AlN (0001̄) surface, 2×2, Al adatoms, otherwise adsorbate-free, reaction GeH4(g) → GeH3* + H* (dissociative adsorption; GeH3 goes to the Al adatom and H to the N rest atom) at an adatom and the nearest rest atom (bare Al and bare N), 1.00 nm² cell
functional: r²SCAN+rVV10
zero-point correction to the adsorption energy before reaction: 0.04 eV

bare Si(100), with buckled dimers (p(2×2)), reaction TaCl5 → TaCl4* + Cl* (dissociative adsorption), 1.18 nm² cell
functional: r²SCAN+rVV10
zero-point correction to the adsorption energy before reaction: 0.01 eV
zero-point correction to the reaction energy (from the separated reactants to the product): 0.03 eV

bare InAs(110) slab, etch step *InCl + HCl(g) → *InCl-Cl + H (on 1 As), where Cl is shared with In (HCl splitting its H-Cl bond; once the site has reacted with 1 HCl), 1.57 nm² cell
functional: r²SCAN+rVV10
zero-point correction to the adsorption energy before reaction: 0.02 eV
zero-point correction to the reaction energy (from the separated reactants to the product): 0.05 eV

(101̄4) facet of NiCl₂, ligand transfer Cl* + Zn(CH3)2 → CH3* + ZnCl(CH3), which hands CH3 to a top Ni atom (originally bonded to 5 Cl), 1.44 nm² cell
functional: r²SCAN+rVV10
zero-point correction to the adsorption energy before reaction: 0.03 eV

adsorbate-free β-Ga₂O₃(010), etch step *GaBr2 + HBr(g) → *GaBr2-Br + H (on 1 O) (HBr splitting its H-Br bond; once the site has reacted with 2 HBr), 1.37 nm² cell
functional: r²SCAN+rVV10
remark: the surface is metastable, as it has a lower form
zero-point correction to the adsorption energy before reaction: 0.04 eV